Computed values

| formula | space group | case | method | remark | γ_surf [J/m²] |
|---|---|---|---|---|---|
| silver indium selenide(112̄0) | R3̄m | film 5.9 angstroms in thickness | r²SCAN | - | 0.6 |
| YCuO₃(010) | Pbcm | film 6.1 angstroms in thickness | r2SCAN+rVV10 | - | 1.4 |
| KClF₂(112̄0) | R3̄m | film 13.0 angstroms in thickness | DFT-LDA | doubtful: it includes the strain energy of another functional's geometry | 0.2 |
| Nb₂Mo₂CN₃(110) | P2/m | film 12.7 angstroms in thickness | HSE | doubtful: it includes the strain energy of another functional's geometry | 2.6 |
| 2H-aluminum phosphide(112̄0) | - | film 7.7 angstroms in thickness | PET-OMAD-S+D3(BJ) (machine-learned potential) | - | 1.2 |
| V₄Mo₅(110) | C2/m | film 11.2 angstroms in thickness | HSE | doubtful: it includes the strain energy of another functional's geometry | 3.4 |
| Au₄Cu₂Zn₃(010) | C2/m | film 5.7 angstroms in thickness | HSE | doubtful: it includes the strain energy of another functional's geometry | 1.2 |
| RhPt(101̄1) | R3̄m | film 9.4 angstroms in thickness | PET-MAD-S 1.6 (machine-learned potential) | - | 2.1 |
| VNbO4 | C2/m | (110) surface, 3.7 Å film | SevenNet-l3i5 (machine-learned potential) | - | 0.6 |
| CaLa₂ThN₄(100) | I4/mmm | film 10.2 angstroms in thickness | GGA-PBEsol | - | 0.7 |
| La₂Y₃(112̄0) | R3̄m | film 5.4 angstroms in thickness | HSE12 | doubtful: it includes the strain energy of another functional's geometry | 1.0 |
| HfZrN(112̄0) | P3m1 | film 14.5 angstroms in thickness | r²SCAN | - | 2.2 |
| CuSn₂(311) | Fm3̄m | film 9.6 angstroms in thickness | GGA-PBEsol | - | 0.7 |
| PtAu(100) | Cmmm | film 6.9 angstroms in thickness | GGA-PBEsol | - | 2.1 |
| WRh₃(100) | Pmmn | film 4.3 angstroms in thickness | HISS | doubtful: it includes the strain energy of another functional's geometry | 2.7 |
| Nb7Mo | I4/mmm | (100) surface, 11.5 Å film | MACE-MPA-0 (machine-learned potential) | - | 2.2 |
| ZrNi₂Sn(112̄0) | P6₃/mmc | film 10.6 angstroms in thickness | r²SCAN | - | 1.8 |
| Ru₃NiAl₆(010) | Amm2 | film 8.6 angstroms in thickness | r²SCAN | - | 1.9 |
| ZrNbRuC(112̄0) | P6̄m2 | film 6.2 angstroms in thickness | HSE12s | doubtful: it includes the strain energy of another functional's geometry | 2.3 |
| GaAl₃N₃As(112̄0) | P3m1 | film 6.5 angstroms in thickness | HSE03+SOC | doubtful: it includes the strain energy of another functional's geometry | 0.6 |
| MgBi₂O₄(010) | C2/m | film 6.7 angstroms in thickness | SevenNet-0+D3(BJ) (machine-learned potential) | - | 0.9 |
| CuZnOS | P3m1 | (11-20) surface, 10.0 Å film | MACE-MPA-0 (machine-learned potential) | - | 0.4 |
| V2Mo2Al3 | R-3m | (0001) surface, 12.3 Å film | SCAN+rVV10 | doubtful: it includes the strain energy of another functional's geometry | 2.4 |
| PbCdZn₂Se₄(100) | I4̄ | film 12.2 angstroms in thickness | vdW-DF2 | doubtful: it includes the strain energy of another functional's geometry | 0.6 |
| BaSr3Zn2 | C2/m | (110) surface, 4.3 Å film | PET-OMat-S (machine-learned potential) | - | 0.4 |
| Y3PS2 | P-3m1 | (11-20) surface, 3.9 Å film | SevenNet-l3i5 (machine-learned potential) | - | 1.1 |
| AlB2-type YB2 | P6/mmm | (10-11) surface, 15.9 Å film | DFT-LDA | doubtful: it includes the strain energy of another functional's geometry | 2.1 |
| In₃Ga₂Sn₂(110) | C2/m | film 9.1 angstroms in thickness | LDA (VWN) | doubtful: it includes the strain energy of another functional's geometry | 0.5 |
| V₂Ru₂Ga(001) | Cmcm | film 8.3 angstroms in thickness | WC | doubtful: it includes the strain energy of another functional's geometry | 2.6 |
| Co3Ni3Cu | P63/m | (0001) surface, 10.0 Å film | DFT-LDA | doubtful: it includes the strain energy of another functional's geometry | 2.8 |
| KCoCl₃(101̄0) | P6₃/mmc | film 17.7 angstroms in thickness | MACE-MPA-0 (machine-learned potential) | - | 0.1 |
| InAl₄P₄As(112̄0) | R3m | film 5.9 angstroms in thickness | PBEsol+D3(BJ) | doubtful: it includes the strain energy of another functional's geometry | 1.2 |